Q: What does PBE0-D3(BJ) give for the gas-phase reaction InMe2(iPr) → InHMe2 + propene (remark: not checked against measurements)?
A: The enthalpy change of the reaction at 298 K is 89.4 kJ/mol and the entropy of reaction, ΔS_rxn (T = 298 K, P = 1 bar) is 148 J/(mol K).

Task: estimate the r2SCAN+rVV10 result for the etch step (*Si)SiCl3 + HCl(g) → *SiH + SiCl4(g) (HCl breaking the last Si-Si back bond; once the site has reacted with 2 HCl) on (2×1)-reconstructed Si(100) carrying one Cl on every dimer atom (1.18 nm² cell) (remark: includes the strain of a crowded layer; other bonds change too).
Answer: new Si–H bond length in the product 1.48 Å